compound  space group  system  theory  remark  result
La₃Al₂O₇ (lanthanum aluminum oxide)  I4/mmm  -  r2SCAN  -  ρ 6.73 g/cm³; formation energy with respect to competing phases 63 meV/atom; E_coh 6.72 eV/atom; DOS at the Fermi level 0.19 per eV per atom
CsBe₁₁Hf₁₂VTe₁₂  Cm  -  r2SCAN+rVV10  -  ρ 7.17 g/cm³; formation energy with respect to competing phases 84 meV/atom; E_coh 4.88 eV/atom; DOS at the Fermi level 0.23 per eV per atom
Ba₃Nd₂Ag₂O₅Te₂  Cmc2₁  -  r2SCAN  without LO-TO splitting  highest phonon wavenumber at q = 0 (without LO–TO splitting) 622 cm-1
Pt8Pb  P-31m  -  r2SCAN  -  ΔH_f 0.0 eV/atom
B2 MgPd  -  -  r2SCAN with the RPA's correction  -  mean energy of a vacancy set including the random-phase approximation correction 1.27 eV
Ba-La-Ga compound Ba₃La₅Ga₁₂  P6̄m2  -  r2SCAN+rVV10  -  volume 28 A^3/atom
FeAl2B2  P4/mbm  (201) surface  r2SCAN  -  adsorption energy of OH calculated with the r²SCAN functional -0.98 eV
BiCuS₂ (bismuth copper sulfide)  Pnma  -  r2SCAN+D4  -  G-modulus 27 GPa; elastic modulus 69 GPa
MgTi₃O₇ (magnesium titanium oxide)  P1̄  -  r2SCAN  -  volume 10 A^3/atom
Nb₅Tl₂Te₂ (niobium thallium telluride)  P4/nmm  -  PBEsol  -  ΔH_f -0.2 eV/atom
Mn2FeN3  P63/mmc  -  r2SCAN  -  ΔH_f -0.4 eV/atom
AlGeTe  P-3m1  -  r2SCAN+rVV10  -  ρ 4.48 g/cm³; formation energy with respect to competing phases -35 meV/atom; E_coh 3.77 eV/atom